First-principles data

[r2SCAN shifted to the HSE06 gap] tetragonal Li2LaNpO2Se2 (P4mm, tetragonal): calculated E_onset − E_g = 0.26 eV, E_onset (direct absorption, α = 10/μm) = 3.07 eV, optical absorption coefficient for vertical transitions at a wavelength of 589 nm = 0.00 per μm, ideal solar conversion efficiency of a 0.5 micron thick PV cell without phonon-assisted absorption = 11.7 %
[r2SCAN shifted to the HSE06 gap] orthorhombic TlP5 (Pmc21, orthorhombic): calculated E_onset − E_g = 0.17 eV, E_onset (direct absorption, α = 10/μm) = 2.27 eV, optical absorption coefficient for vertical transitions at a wavelength of 589 nm = 3.5 per μm, ideal solar conversion efficiency of a 0.5 micron thick PV cell without phonon-assisted absorption = 21.7 %